Computed values

[r²SCAN+rVV10] half-monolayer (2×1) phase of O in triply coordinated sites on Mo(110), surface O atom (bonded to 3 Mo, and to Si of the adsorbate; 0.2 Å above the adsorbate-free surface's top heavy atom) beside reacted SiH2(NEt2)2 (split into C8H21N2Si (on O) and H (on Mo)), at a coverage of 0.55/nm² (remark: other products may be lower): shortest bond length O-Mo = 2.12 Å, longest bond length O-Mo = 2.22 Å, bond length O-Si (to the adsorbate) = 1.71 Å